Calculations on Ra$_{2}$NbF$_{8}$ (Cm) with r²SCAN shifted to the HSE06 gap yield a refractive index at 589 nm (at 53° from c) of 1.60, a refractive index at 589 nm (along b) of 1.61 and a refractive index at 589 nm (at 18° from a) of 1.61.